Crystal & Space group & System & Functional & Remark & Result \\
\hline
BaMgAu₂V₂O₈ & P3̄ & fixed BaMgAg₂V₂O₈ cell & hybrid DFT (HSE06) & - & computed smallest direct gap 3.697 eV \\
Ag₂SiSe₃ & P2₁/c & - & DFT-PBEsol & - & formation energy -0.23 eV/atom \\
Cd3BeS3Te & R3m & - & hybrid DFT (HSE06) & - & lowest optical phonon at the zone centre (negative if imaginary) 48.03 cm⁻¹ \\
MgZn₂AsClI₂ & Pm & - & PET-OMAD-S+D3(BJ) (machine-learned potential) & - & bulk modulus 29 GPa \\
NaLuAs2O7 & C2 & - & SevenNet-l3i5 (machine-learned potential) & - & formation energy -1.98 eV/atom \\
MoPbO4 & P213 & - & hybrid DFT (HSE06) & - & computed band gap 5.36 eV \\
Ir3Zn & P-6m2 & - & DFT (r2SCAN) & without LO-TO splitting & highest zone-center phonon frequency 238 cm-1 \\
ScTaB₄ & Immm & - & DFT (r2SCAN) & - & electron-phonon coupling constant λ 0.163; electrons' mean free path at 300 K 30.35 nm \\
AlIn₃AsBi₃ & Pmm2 & - & hybrid DFT (HSE06) & - & density of states within about 0.4 eV of the Fermi level 0.036 states/eV per atom; energy of mixing from Al4AsBi3 and In4AsBi3 in the Pmm2 structure 8.681 meV/atom \\
Ti3O & R-3c & on the lattice of Zr3O & DFT (r2SCAN) & - & lowest optical phonon at the zone centre (negative if imaginary) 71.88 cm⁻¹ \\
YbLu₃Co₈ & P4̄m2 & - & DFT-PBEsol & doubtful & volume 14.1 Å³/atom \\
ZrPtZn & P6̄2m & - & DFT (r2SCAN) & - & computed band gap 0.00 eV \\
AgGeSeS₂ & C2/m & -1.5% (001) biaxial strain & HSE06+D3(BJ) & - & volume 21.6 Å³/atom \\
Ag2WS4 & I-42m & +1% uniaxial strain along [100] & rVV10 & - & volume 24.8 Å³/atom \\
Pb₂SeTe & R3̄m & +3% (0001) biaxial strain & HISS+SOC & - & energy relative to the unstrained cell 12.03 meV/atom; mean in-plane stress, positive in tension 1.922 GPa \\
Mg2BiSbO6 & R-3 & - & HISS & - & bulk modulus 167 GPa \\
Zr₂N₂Se & P6₃/mmc & -1% (0001) biaxial strain & DFT (r2SCAN) & without LO-TO splitting & highest zone-center phonon frequency 638 cm-1 \\
Pt3Al & Pm-3m & +1.6% biaxial strain in the (110) plane & DFT (LDA) & - & volume 14.6 Å³/atom \\
L12 CrPt₃ & Pm3̄m & +1.5% (001) biaxial strain, out-of-plane dimension fixed & DFT (r2SCAN) & without LO-TO splitting & highest zone-center phonon frequency 197 cm-1 \\
Co₃Ir₃Ni₂Si₄ & I4̄2m & - & PET-OMat-S (machine-learned potential) & - & transverse speed of sound in a polycrystal 2.375 km/s; elastic Debye temperature 334.5 K \\
ZrMo3S6Te2 & P3m1 & - & rev-vdW-DF2 & doubtful: it includes the strain energy of another functional's geometry & formation energy -0.88 eV/atom \\
In₄HgSeTe₂ & P2/m & - & DFT-PBEsol & - & density of states within about 0.2 eV of the Fermi level 0.401 states/eV per atom \\
BeCdSeTe & Pmm2 & +1.5% (100) biaxial strain, out-of-plane dimension fixed & PET-MAD-S 1.6 (machine-learned potential) & without LO-TO splitting & highest zone-center phonon frequency 447 cm-1 \\
LaTi₃ & Cmmm & fixed LaSc₃ cell & hybrid DFT (HSE06) & - & density of states within about 0.2 eV of the Fermi level 0.896 states/eV per atom; spin polarisation near the Fermi level -2.09 %; largest spin moment on one atom 1.853 μB \\